## SrSiTeO6 in P-6c2, on the lattice of BaSiTeO6
r2SCAN results
static dielectric constant: 10.3

## MoN2F4 in P-1, external pressure of 4 GPa
vdW-DF2 results
volume: 14.1 Å³ per atom

## Sc6O in P-31m, external pressure of 0.5 GPa
MACE-MPA-0 (machine-learned potential) results
volume: 20.5 Å³ per atom

## ThCdNAs in R-3m, -0.75% uniaxial strain parallel to [11-20]
PBEsol results
energy relative to the unstrained cell: 0.455 meV/atom
uniaxial stress, positive in tension: -0.958 GPa

## AgBC4N4 in P-43m
PBEsol results
static dielectric constant: 3.0

## β-Sn, biaxial ε∥ = +0.8%, (100) plane
r2SCAN results
density of states within about 0.2 eV of the Fermi level: 0.447 states/eV per atom
mean Fermi velocity: 13.06 10⁵ m/s
energy relative to the unstrained cell: 0.717 meV/atom
mean in-plane stress, positive in tension: 0.633 GPa

## Si5GeSn4 in I-4m2, external pressure of 4 GPa
HISS+SOC results
theoretical smallest direct gap: 0.951 eV

## Mn2FeAl in P4/mmm, on the lattice of Mn2FeGa
AM05 results
net magnetic moment: 1.36 μB per atom

## Nb6RhPt in Pm-3
r2SCAN results
density: 10.36 g/cm³
mean distance to the nearest neighbour: 2.646 Å
lattice constant a: 5.157 Å
mean distance from Pt to its 12 nearest neighbours: 2.885 Å
mean distance from Rh to its 12 nearest neighbours: 2.880 Å

## LiNbO3-type MgTiO3 in R3c, biaxial ε∥ = -1%, (10-10) plane
PBEsol results
static dielectric constant: 23.8
expt.: unstrained MgTiO3 (R-3): static permittivity = 17 (ceramic, at 5 GHz)

## Pb2CdI6 in P-31m, external pressure of 1.5 GPa
HSE06+D3 results
lowest optical phonon at the zone centre (negative if imaginary): 12.93 cm⁻¹

## ZnLaAg2 in R-3m
LDA results
formation energy: -0.23 eV per atom